Computed values

Compound & Symmetry & Case & Method & Remark & Result \\
\hline
Ca3ZnAl3Sn2 & P31m & In substituting for Sn, 1 in 12 & HSE06 & - & energy of substitution 0.4 eV \\
InBi2 & P6/mmm & - & r2SCAN+rVV10 & doubtful & near-Fermi-level density of states (DOS, window half-width ≈ 0.4 eV) 0.520 states/eV per atom \\
O$_{2}$Te & No. 46 & (100) surface plane, 10.4 Å film & HISS & doubtful: the cells may differ in a second way, such as a distortion that only some of them made, so their differences needn't come from the stated change & ionization potential 8.0 eV \\
AlAs$_{7}$In$_{7}$P & No. 25 & neutral As-site vacancy (site 2 of 7), 32-atom cell & vdW-DF-cx & - & computed electronic gap between occupied and empty levels 0.000 eV \\
Ca$_{2}$Ir$_{3}$O$_{8}$ & No. 166 & neutral Ir-site vacancy, 26-atom cell, from the pure elements & r2SCAN & - & E$_{form}$ 3.1 eV \\
C$_{3}$Sc$_{4}$ & No. 220 & Rh replacing Sc, 1 in 16 & HSE06 & - & a-axis length 7.138 Å; doped-site bond distance d$_{avg}$, averaged over the 3 nearest neighbours 2.273 Å; ΔV/V (per-atom volumes) -2.780 % \\
Pb$_{6}$SSe$_{4}$Sn$_{2}$Te$_{3}$ & No. 8 & - & HSE06 & - & computed band gap 0.8 eV \\
WRuCu2Al6 & Amm2 & neutral Ru-on-Al antisite (site 3 of 6), 30-atom cell & r2SCAN+D3(BJ)-ATM & - & near-Fermi-level density of states (DOS, window half-width ≈ 0.4 eV) 0.395 states/eV per atom \\